Computed values

[DFT (r2SCAN)] K6O2S in P-31m, at 3 GPa: volume = 26.6 Å³/atom
[Tersoff (force field)] GeSi5 in Imm2, +2% uniaxial strain along [001]: volume = 20.6 Å³/atom